Simulation summary

1. Cu self-diffusion along the Σ17 (410)[001] symmetric tilt grain boundary in fcc Cu: RPBE (remark: the same calculation in r2SCAN missed its lab check; may depend on the cell's width) Cu SIA migration energy along [1-40] 2.32 eV